PBEsol on HSE06 geometries predicts that Cd(Al) in alpha-aluminum(III) oxide (charge +1, spin 1, about C3 symmetry, nucleus: O with 4 Al at 1.85 to 2.00 Å, 3.81 Å from the atom with the most spin, mean of 3 alike) has an a_iso(¹⁷O) of -2.77 MHz, a ¹⁷O anisotropic hfi parameter (A∥ − a)/2 of -3.41 MHz, a ¹⁷O quadrupole coupling constant of 2.07 MHz and a Voronoi atomic spin population ρ of 0.041 electrons.

r2SCAN on HSE06 geometries predicts that the Al(Zr)–F(O) complex in hafnium zirconate (HfZrO4) (Pc) (polar orthorhombic phase, Hf and Zr in alternate (001) planes, charge +1, spin 1/2, on the O site with 2 Hf and 1 Zr at a mean 2.11 Å, about C1 symmetry, nucleus: O with 2 Zr at 2.00 to 2.25 Å and 1 Hf at 2.13 Å, 2.78 Å from the atom with the most spin) (remark: a lower, rearranged state exists; in a test radical the isotropic part was over 25% off the all-electron value) has an a_iso(¹⁷O) of -8.36 MHz and a ¹⁷O anisotropic hfi parameter (A∥ − a)/2 of -6.82 MHz.

PBEsol on HSE06 geometries gives vanadium (V, which isn't a vacancy) on Zr's site in monoclinic ZrO2 (P21/c) (charge +2, spin 1/2, about C1 symmetry, nucleus: O with 3 Zr at 2.05 to 2.16 Å, 2.61 Å from the atom with the most spin) (remark: a lower, rearranged state exists) an a_iso(¹⁷O) of -8.86 MHz, a ¹⁷O anisotropic hfi parameter (A∥ − a)/2 of -19.6 MHz, a ¹⁷O quadrupole coupling constant of -1.55 MHz and a Voronoi atomic spin population ρ of 0.127 electrons.

DD-PBE0 on HSE06 geometries predicts that Sc(La) in hexagonal lanthanum sesquioxide (charge -1, spin 1/2, about Cs symmetry, nucleus: O with 4 La at 2.32 to 2.43 Å, 2.34 Å from the atom with the most spin, mean of 2 alike) (remark: the cell is far too small for this state) has an a_iso(¹⁷O) of -1.76 MHz, a ¹⁷O anisotropic hfi parameter (A∥ − a)/2 of -3.72 MHz, a ¹⁷O quadrupole coupling constant of 0.94 MHz and a Voronoi atomic spin population ρ of 0.071 electrons.

DD-PBE0 on HSE06 geometries predicts that Ti on Mg's site next to a vacancy of Mg in MgO (Fm-3m) (charge +1, spin 1/2, about Cs symmetry, nucleus: O with 6 Mg at 2.08 to 2.14 Å, 2.94 Å from the atom with the most spin, mean of 2 alike) (remark: HSE06, which gave the structure, may spread the hole too far) has an a_iso(¹⁷O) of -2.52 MHz, a ¹⁷O anisotropic hfi parameter (A∥ − a)/2 of -4.20 MHz, a ¹⁷O quadrupole coupling constant of -0.67 MHz and a Voronoi atomic spin population ρ of 0.022 electrons.

PBEsol on HSE06 geometries predicts that Ba on Hf's site next to C on O's site in monoclinic HfO2 (P21/c) (charge +1, spin 1/2, on the O site with 3 Hf at a mean 2.08 Å, about C1 symmetry, nucleus: O with 1 C at 1.40 Å and 3 Hf at 2.23 to 2.40 Å, 1.4 Å from the atom with the most spin) (remark: this charge is never the stable one) has an a_iso(¹⁷O) of -10.3 MHz, a ¹⁷O anisotropic hfi parameter (A∥ − a)/2 of -17.2 MHz, a ¹⁷O quadrupole coupling constant of -6.22 MHz and a Voronoi atomic spin population ρ of 0.104 electrons.

DD-PBE0 on HSE06 geometries predicts that the Cu(Zn)–Mg(Zn) complex in wurtzite zinc monoxide (charge +1, spin 1, about C1 symmetry, nucleus: O with 1 Cu at 1.89 Å and 3 Zn at 1.99 to 2.04 Å, 1.89 Å from the atom with the most spin) has an a_iso(¹⁷O) of -10.7 MHz, a ¹⁷O anisotropic hfi parameter (A∥ − a)/2 of -8.76 MHz, a ¹⁷O quadrupole coupling constant of -1.94 MHz and a Voronoi atomic spin population ρ of 0.156 electrons.

r2SCAN on HSE06 geometries predicts that Zn on Hf's site in HfSiO4 (I41/amd) (charge -1, spin 1/2, about Cs symmetry, nucleus: O with 1 Si at 1.57 Å and 1 Hf at 2.09 Å, 2.54 Å from the atom with the most spin) (remark: this charge is never the stable one; in a test radical the isotropic part was over 25% off the all-electron value) has an a_iso(¹⁷O) of -19.1 MHz and a ¹⁷O anisotropic hfi parameter (A∥ − a)/2 of -20.8 MHz.